tetragonal Ga3Pt4Sr2Zn (P-4m2) was studied in r2SCAN, where its interband contribution to ε2 at 0.5 eV equals 62, its interband contribution to ε2 at 0.75 eV equals 64, its interband contribution to ε2 at 1 eV equals 37, its interband contribution to ε2 at 1.25 eV equals 25, its interband contribution to ε2 at 1.5 eV equals 17 and its interband contribution to ε2 at 2 eV equals 13.